Calculated properties

P-substituted γ-InSe (R3m, 6.25% P on the Se site, 1.1×10²¹ cm⁻³) (3D bulk layered phase, charge-neutral ordered dopants, site bonded to 3 In, lower half of its layer along z, undoped r2SCAN+rVV10 cell, 3m dopant site, no spin-orbit) was studied in r2SCAN on r2SCAN+rVV10 geometries (remark: the same calculation in HSE06 missed its lab check; another form is close in energy, and other methods may prefer it), where its optical effective mass along c (undoped host with as many holes in rigid bands) equals 0.333 m_e and its optical effective mass perpendicular to c (undoped host with as many holes in rigid bands) equals 1.35 m_e.